Computed values

With HSE06 with r²SCAN's spin-orbit shift, we obtain for LaOBr on PtSTe a calculated band gap of PtSTe of 1.23 eV and a calculated band gap of LaOBr of 5.54 eV. With HSE06 with r²SCAN's spin-orbit shift, we obtain for the BiI3/GaGeTe vdW heterojunction a calculated band gap of GaGeTe of 1.58 eV and a calculated band gap of BiI3 of 2.16 eV. Calculations on CF on CdI2 with HSE06 with r²SCAN's spin-orbit shift yield a calculated band gap of CdI2 of 3.12 eV and a calculated band gap of CF of 4.91 eV. With HSE06 with r²SCAN's spin-orbit shift, we obtain for the PdS2/PtTe2 vdW heterojunction a calculated band gap of PtTe2 of 0.646 eV and a calculated band gap of PdS2 of 2.21 eV. With HSE06 with r²SCAN's spin-orbit shift, we obtain for the SnS/BiTeBr vdW heterojunction (remark: unreliable, as it has next to no gap) a calculated band gap of BiTeBr of 1.41 eV and a calculated band gap of SnS of 2.13 eV. Calculations on the MgBr2/Mo0.75W0.25Se2 vdW heterojunction with HSE06 with r²SCAN's spin-orbit shift yield a calculated band gap of Mo0.75W0.25Se2 of 1.78 eV and a calculated band gap of MgBr2 of 5.90 eV. With HSE06 with r²SCAN's spin-orbit shift, we obtain for MoTeSe on MoSTe a calculated band gap of MoSTe of 1.49 eV and a calculated band gap of MoTeSe of 1.59 eV. Calculations on SnO on Mo0.75W0.25Se2 with HSE06 with r²SCAN's spin-orbit shift yield a calculated band gap of Mo0.75W0.25Se2 of 1.78 eV and a calculated band gap of SnO of 3.96 eV. With HSE06 with r²SCAN's spin-orbit shift, we obtain for MoS2 on PtTe2 a calculated band gap of PtTe2 of 0.646 eV and a calculated band gap of MoS2 of 2.07 eV. Calculations on the CdBr2/SnSe2 vdW heterojunction with HSE06 with r²SCAN's spin-orbit shift yield a calculated band gap of SnSe2 of 1.45 eV and a calculated band gap of CdBr2 of 4.38 eV. Calculations on CdI2 on PtO2 with HSE06 with r²SCAN's spin-orbit shift yield a calculated band gap of PtO2 of 3.43 eV and a calculated band gap of CdI2 of 3.12 eV. Calculations on the ZrNI/SnS vdW heterojunction with HSE06 with r²SCAN's spin-orbit shift yield a calculated band gap of SnS of 2.13 eV and a calculated band gap of ZrNI of 1.17 eV. With HSE06 with r²SCAN's spin-orbit shift, we obtain for the WSSe/PtSe2 vdW heterojunction a calculated band gap of PtSe2 of 1.74 eV and a calculated band gap of WSSe of 1.90 eV. With HSE06 with r²SCAN's spin-orbit shift, we obtain for the Mo0.5W0.5Te2/MoSeS vdW heterojunction a calculated band gap of MoSeS of 1.94 eV and a calculated band gap of Mo0.5W0.5Te2 of 1.29 eV. Calculations on the SnS2/phosphorene vdW heterojunction with HSE06 with r²SCAN's spin-orbit shift (remark: unreliable, as it has next to no gap) yield a calculated band gap of phosphorene of 1.55 eV and a calculated band gap of SnS2 of 2.46 eV. With HSE06 with r²SCAN's spin-orbit shift, we obtain for the BiTeBr/HfSSe vdW heterojunction a calculated band gap of HfSSe of 1.41 eV and a calculated band gap of BiTeBr of 1.41 eV.